transition-state theory on RPBE//r2SCAN+rVV10 run on clean molybdenum (110) surface, reaction WCl4* → WCl3* + Cl* (further dissociation; following WCl5 → WCl4* + Cl*; the grafted W is bonded to four Mo of the surface), 1.12 nm² simulation cell (remark: not checked against measurements) finished: base-10 logarithm of the barrier-crossing rate constant in s⁻¹ at 100 °C = 9.2, base-10 logarithm of the barrier-crossing rate constant in s⁻¹ at 200 °C = 9.8, base-10 logarithm of the barrier-crossing rate constant in s⁻¹ at 300 °C = 10.3, base-10 logarithm of the barrier-crossing rate constant in s⁻¹ at 400 °C = 10.5
transition-state theory on PBEsol with r2SCAN+rVV10's prefactor run on isolated Ru adatom on strained Cu(111) (in-plane ε_xx = ε_yy = −1.5%) (remark: not checked against measurements; only a scale, as the barrier is under 3 kT) finished: k_hop per path along the easiest direction (T = 25 °C) = 1e+12 s⁻¹, k_hop per path along the easiest direction (T = 100 °C) = 1.1e+12 s⁻¹, k_hop per path along the easiest direction (T = 250 °C) = 1.3e+12 s⁻¹, k_hop per path along the easiest direction (T = 400 °C) = 1.4e+12 s⁻¹
DFT-r2SCAN run on amorphous InGaZnO4, H atom (neighbours Zn at 1.72 Å (which has 3 O), In at 1.91 Å (4 O); nearest O at 2.50 and 2.55 Å) at an O vacancy holding two H (charge 0; as two H on metals; the missing O was bonded to 3 In and 1 Zn; nearest metals In at 1.8 Å, Zn at 2.0 Å, In at 2.2 Å, In at 2.6 Å and Ga at 3.5 Å) (remark: such values missed their lab check, which had only other elements; a learned potential made the glass; includes a lasting rearrangement of the glass; the sign means little, as η is near 1) finished: ²H C_Q = -0.036 MHz, electric-field-gradient (EFG) asymmetry η = 0.95
DFT-r2SCAN run on Mo3Si in Pm-3n, interstitial B (remark: not checked against measurements) finished: formation energy above that of the most favorable B site, at the Mo-rich extreme where the formation energy of a native defect falls to zero = 3.69 eV, formation energy above that of the most favorable B site, at the Si-rich extreme where the formation energy of a native defect falls to zero = 1.71 eV, formation energy above that of the most favorable B site, for chemical potentials at the middle of their allowed range = 2.23 eV
a collision-limit estimate on r2SCAN-D4//PBE0-D3(BJ) with Lindemann falloff run on gas-phase reaction AlH2(Me-amd) → AlH2 + Me-amd, Me-amd: N,N'-dimethylacetamidinate (remark: not checked against measurements) finished: decadic logarithm of the maximum rate coefficient in s⁻¹ at 300 °C in 100 Pa of N2 = -24.5
r2SCAN molecular dynamics run on Si3N4, Si recoil, β-Si3N4 lattice, 182 atoms, T = 0 K, one run, 56.3 eV primary knock-on atom with 4 bonds to N, launched along [-0.23 -0.31 0.54 1] at 41° to the vector to a bonded neighbour, aimed to miss the N atom 3.8 Å ahead by 0.8 Å finished: potential energy relative to the perfect crystal at 36.22 fs = 36.83 eV, potential energy relative to the perfect crystal at 56.3 fs = 40.08 eV, potential energy relative to the perfect crystal at 83.27 fs = 38.35 eV, potential energy relative to the perfect crystal at 124.15 fs = 35.28 eV, potential energy relative to the perfect crystal at 184.66 fs = 30.35 eV, potential energy relative to the perfect crystal at 277.88 fs = 27.25 eV
ωB97M-V//PBE0-D3(BJ) run on the gas-phase reaction HfCl3(OiPr) → HfHCl3 + Me2CO (remark: not checked against measurements) finished: enthalpy of reaction at 298 K = 251.2 kJ/mol, Gibbs free energy of reaction at 298 K and 1 bar = 203 kJ/mol, Gibbs free energy of reaction at 500 K and 1 bar = 168 kJ/mol, Gibbs free energy of reaction at 700 K and 1 bar = 134 kJ/mol
DFT-r2SCAN run on amorphous Al2O3 between TaN(001) electrodes, N atom (bonded to 1 Al at 2.06 Å and 5 Ta at 2.21 to 2.35 Å; in the electrode's outer plane) in a stack (remark: one small model of the interface; the stack has a lower, rebuilt form) finished: Bader charge on N in the ground state = -1.92 e
DFT-r2SCAN run on O vacancy near the o-Hf0.5Zr0.5O2(100)/a-SiO2 interface, 0.3 Å into the orthorhombic Hf0.5Zr0.5O2 from interface 2, at a site bonded to 1 Hf + 1 Si + 1 Zr (remark: one site in one model; shallow levels aren't counted; the defect moves or rebonds away from this site; a charge that is stable in HSE06 wasn't tried in r2SCAN) finished: lowest-formation-energy charge state at the VBM of orthorhombic Hf0.5Zr0.5O2 = 2 e, lowest-formation-energy charge state at the CBM of orthorhombic Hf0.5Zr0.5O2 = 0.00 e
DFT-HSE06 run on Si4O5N2 on Si(001), Si dangling bond (backed by three Si, a centre of the Pb family) with added S near the interface, 0.9 Å into the Si from interface 1 (remark: one site in one model) finished: spin-only total magnetic moment of the supercell, charge state -1 = 0.00 μ_B, shortest bond distance from the S atom, to a neighbouring Si, charge state -1 = 2.143 Å, Q(S) from IAO analysis, charge state -1 = -0.53 e
DFT-r2SCAN run on LaSi2 in I4_1/amd, #141, N interstitial defect (remark: another form has nearly the same energy) finished: relaxation volume in a 216-site supercell = 11.4 Å3, separation between the defect atom and its nearest Si neighbour = 1.74 Å, Bader charge on the N point-defect atom = -1.92 e
r2SCAN+rVV10 run on MoOCl4 adsorbed on α-cristobalite SiO2(101) with a mixed termination of 2.4 trimethylsiloxy and 2.4 OH nm⁻², molecular adsorbate, areal density 0.61 nm⁻² (remark: one of several forms of this termination) finished: shortest nonbonded distance from Mo of the adsorbed species to H of the substrate surface = 2.90 Å, maximum adsorption-induced Mo–Cl bond length change = 0.010 Å, maximum adsorption-induced Mo–O bond length change = 0.002 Å
B2GP-PLYP-D3(BJ)//ωB97X-D3(BJ) run on gaseous Ru(chd), name: (1,3-cyclohexadiene)ruthenium (remark: not checked against measurements) finished: IP_vert = 6.33 eV, adiabatic ionization energy (AIE) = 6.21 eV, vertical electron affinity (VEA) = 0.34 eV, electron affinity E(optimized neutral) − E(optimized anion) = 0.38 eV, anion vertical detachment energy = 0.35 eV
DLPNO-CCSD(T)/CBS//B3LYP-D4 plus ωB97M-V/SMD solvation with no outer waters and a literature proton hydration energy run on the aqueous half-reaction [Te(OH)6] + 2 e⁻ ⇌ [TeO2(OH)2]²⁻ + 2 H2O (remark: the same calculation in ωB97M-V/SMD missed its lab check; the method's mean absolute error on like measurements is 0.29 V) finished: standard reduction potential vs. SHE = 0.16 V
r2SCAN-D4//ωB97X-D3(BJ) run on gas-phase dissociative electron attachment e⁻ + GeCl3(NHMe) → GeCl3⁻ + NHMe (remark: not checked against measurements) finished: minimum energy thermochemically required for the reaction at 0 K = -0.71 eV
DFT-r2SCAN run on beta-Ga2O3, O self-interstitial neighboring Ti substituting for Ga, charge +1, at a 6-fold site of Ga and a 3-fold site of O, C1 symmetry, atom: the defect's O, with 1 O, 1 Ti and 1 Ga as neighbours finished: largest eigenvalue of the on-site force-constant matrix (all other atoms held fixed) = 21.8 eV/Å², self-force constant along the middle principal axis with the rest of the lattice frozen = 10.5 eV/Å², on-site IFC (softest axis, other atoms fixed) = 5.44 eV/Å²
r2SCAN+rVV10 run on 2×1-reconstructed (100) face of germanium with one hydrogen atom chemisorbed on every dimer atom, band of the antisymmetric deformation of CH3 bonded to N (12 modes per cell) at the reacting site after the step Ge-H* + Hf(NMe2)4 → Ge-Hf(NMe2)3* + HNMe2, slab model with a cell area of 1.3 nm² (remark: not checked against measurements; this method's intensities are noisy on Si and Ge, and weak ones by twofold or more; the product may have lower forms) finished: I_IR per cell (E ⊥ surface) = 19 km/mol
r2SCAN+rVV10 run on Ruddlesden-Popper phase Sr3Ti2O7 with 2 Ca substituted for Sr in a cell of 2 formula units, lowest arrangement found, stress-free, space group Cc (remark: not checked against measurements) finished: maximum atomic displacement of O relative to its ideal position = 0.33 Å
r2SCAN+rVV10 run on slab model of the tetragonal HfO2 (100) surface (P42/nmc, free-standing, 8 cation layers), Miller indices referred to a 3.6 × 3.6 × 5.2 Å cell, 3 HCl adsorbed per 37 Å² surface cell on each side (remark: not checked against measurements; some molecules are loosely bound and turn easily; sensitive to the arrangement of H; the k-mesh can miss a band edge) finished: ionisation energy (mean of both faces) = 7.81 eV, EA (average of both surfaces) = 3.48 eV, computed VBM–CBM gap (counting any surface states) = 4.34 eV
DFT-r2SCAN run on NbN in P-6m2, #187, Al diffusion via vacancies, substitutional on the Nb site, paired with V_Nb finished: QTAIM charge of Al in the ground-state configuration = 2.42 e, magnetic moment of Al in the lowest-energy state = 0.01 μ_B, ΔV_rel (ground state) = -3.3 Å3, shortest Al-N distance in the lowest-energy state = 1.82 Å
r2SCAN+rVV10 run on clean InN (11-20), reaction Ga (adatom) + In (top layer) → Ga (top layer) + In (adatom) (incorporation of an adatom), 1.40 nm² simulation cell (remark: includes a rearrangement of the surface) finished: bond length averaged over the top-layer Ga atom's bonds to the host lattice = 1.87 Å
HSE06 (partly with r2SCAN force constants) + T-matrix and Boltzmann transport run on monoclinic ZrO2, In substituting for Zr, [defect] = 1×10²⁰ cm⁻³, q = -1, ignoring scattering from mobile carriers (remark: the same calculation in r2SCAN missed its lab check on dopants that give free carriers; the defect's scattering is probably a little low; the host's anharmonic force constants fit less well than usual) finished: mode-averaged phonon-defect scattering rate at 1.5 THz with only the interatomic force constants (IFCs) perturbed = 0.72 ns⁻¹, mode-averaged phonon-defect scattering rate at 2 THz with only the interatomic force constants (IFCs) perturbed = 2.3 ns⁻¹, mode-averaged phonon-defect scattering rate at 3 THz with only the interatomic force constants (IFCs) perturbed = 15 ns⁻¹, mode-averaged phonon-defect scattering rate at 4 THz with only the interatomic force constants (IFCs) perturbed = 34 ns⁻¹, mode-averaged phonon-defect scattering rate at 6 THz with only the interatomic force constants (IFCs) perturbed = 34 ns⁻¹, mode-averaged phonon-defect scattering rate at 8 THz with only the interatomic force constants (IFCs) perturbed = 52 ns⁻¹
r2SCAN+rVV10 run on W(110) (clean surface), reaction Hf(NO3)4 → HfN4O12* (with its ring open) at a full inhibitor layer of acetylacetone (enol) (bound by Hacac → C5H7O2* + ½ H2; 2.7 per nm²), less one molecule per cell,, 1.48 nm² periodic slab model (remark: not checked against measurements; its electronic state is in doubt; other bonds change too) finished: ΔE, separated reactants → adsorbed products = -17.97 eV
ωB97M-V//ωB97X-D3(BJ) run on gas-phase protolysis Ir(acac)(CO)2 + HCl → IrCl(CO)2 + Hacac, Hacac: acetylacetone (enol), acac: acetylacetonate (remark: this method missed its lab check on transition metals' reaction enthalpies) finished: ΔH_rxn at 298 K = 86.8 kJ/mol, Gibbs free energy of reaction at 100 °C and 1 bar = 62.8 kJ/mol, Gibbs free energy of reaction at 200 °C and 1 bar = 56.3 kJ/mol, Gibbs free energy of reaction at 300 °C and 1 bar = 50.0 kJ/mol, Gibbs free energy of reaction at 400 °C and 1 bar = 43.7 kJ/mol